Within PBEsol, AlGaIn6N8 in P3m1, trigonal (remark: without LO-TO splitting) is found to have a maximum zone-center phonon frequency (no LO-TO splitting) of 739 cm-1.